Crystal, Symmetry, Case, Functional, Minimum Gd–O interatomic distance in charge state +1 [angstrom], Displacement of Gd from the lattice site in charge state +1 [angstrom]
MgZnO2, Pmc21, "Gd on Mg's site, an ordered alloy", HSE, 2.15, 0.08